First-principles data

According to r²SCAN+D4, scandium oxyiodide (ScOI) (C2/m) has a magnetic moment of 0.0 μB per atom.
According to PBEsol, C15 MgZn2 (Fd-3m) has a magnetic moment of 0.0 μB per atom.
At the r2SCAN level, HfNb3GaC3 (R3m) shows a magnetic moment of 0.0 μB per atom.
According to r2SCAN, K2MnP2 (Ibam) (remark: the magnetic order is undecided) has a magnetic moment of 0.6 μB per atom.
At the r2SCAN level, Ba2CuSe (P3m1) shows a magnetic moment of 0.0 μB per atom.
According to r2SCAN, RbK2CuSi4 (Ama2) has a magnetic moment of 0.0 μB per atom.
At the r2SCAN level, Na2Ra (I4/mmm) shows a magnetic moment of 0.0 μB per atom.
At the PBEsol level, IrO2 (P42/mnm) shows a magnetic moment of 0.0 μB per atom.
At the r2SCAN level, GaAl4 (Cmcm) shows a magnetic moment of 0.0 μB per atom.
According to HSE06, MgBeCl4 (Cmcm) has a magnetic moment of 0.0 μB per atom.
At the r2SCAN level, half-Heusler ScPdSb shows a magnetic moment of 0.0 μB per atom.
According to r2SCAN, Al2VO4(PO4) (C2) has a magnetic moment of 0.0 μB per atom.
According to r2SCAN, gallium antimonate (GaSbO4) (Pnc2) has a magnetic moment of 0.0 μB per atom.
According to r2SCAN, RaAg2 (P6/mmm) has a magnetic moment of 0.0 μB per atom.
At the r2SCAN level, cubic magnesium silicide shows a magnetic moment of 0.0 μB per atom.
According to r2SCAN, BaPtC3 (P6/mmm) has a magnetic moment of 0.0 μB per atom.